{"compound": "gaseous MoCl(NMe2)⁻", "system": "sextet, anion of: chloro(dimethylamido)molybdenum", "method": "ωB97X-D3(BJ)", "remark": "a ground state's spin is unsure", "vibrational zero-point energy [eV]": 2.182}